At the r2SCAN+rVV10 with HSE06 band edges level, the cubic BaZrO3 (100)/cubic BaF2 (110) interface, fit 2 shows a valence band offset ΔEv (positive if lower in BaF2) of 2.12 eV and a conduction band offset ΔEc (positive if lower in BaF2) of -2.03 eV. At the r2SCAN+rVV10 level, Cmcm ZrSi(010) on P6/mmm LaGa2(10-12) shows a work of interfacial separation of 1.94 J/m^2, a shortest nearest-neighbor distance across the interface of 2.37 angstrom and a contact potential difference V_CPD of 0.441 eV. At the r2SCAN+rVV10 level, an Au (001) coating on CaF2 (111) shows an interfacial distance of 2.65 angstrom. At the r2SCAN+rVV10 level, tetragonal CsN3 (101) with an orthorhombic KAs (001) overlayer shows a work of interfacial separation of 0.307 J/m^2, a shortest nearest-neighbor distance across the interface of 2.71 angstrom and an interfacial dipole shift of 0.442 eV. At the r2SCAN+rVV10 with HSE06 band edges level, the Ag (111)/single-layer phosphorene junction (remark: this method failed a lab check: a barrier's change between two contacts, against spectra) shows a Schottky barrier Φn of 0.445 eV and a Schottky barrier Φp of 1.07 eV. At the HSE06 + SOC level, the interface of AlSb with Zn0.5Cd0.1875Mg0.3125Te (substrate: AlSb(110)) (remark: this method failed a lab check: barrier for electrons) shows a conduction band offset ΔEc (positive if lower in AlSb) of -0.0591 eV. According to r2SCAN+rVV10, orthorhombic In4Se3 (100) with a B2 YAg (100) overlayer (remark: this method failed a lab check: work of separation) has a work of interfacial separation of 2.73 J/m^2. At the r2SCAN+rVV10 with HSE06 band edges level, a film of MAX-phase Ti2AlN (0001) on hexagonal LiO (0001) (remark: this method failed a lab check: a barrier's change between two metals on one substrate) shows a Schottky barrier Φn of 3.19 eV and a Schottky barrier Φp of 1.17 eV. According to r2SCAN+U, La2ZnNiO6 (space group R-3) has a net spin moment of 0.00 μB per atom. According to r2SCAN+rVV10 with HSE06 band edges, a film of FeB-type ZrGe (110) on α-CdP2 (100) (remark: this method failed a lab check: a barrier's change between two metals on one substrate) has a Schottky barrier Φn of 1.15 eV and a Schottky barrier Φp of 0.971 eV. According to r2SCAN+rVV10, α-SrTa2O6 (100) with a cubic ZrIr3 (110) overlayer (remark: this method failed a lab check: work of separation) has a work of interfacial separation of 1.72 J/m^2. At the r2SCAN+rVV10 level, Fdd2 Y3Ge5(011) on I-42d ZnSnP2(100) shows a shortest nearest-neighbor distance across the interface of 2.29 angstrom and an interfacial dipole shift of -0.376 eV.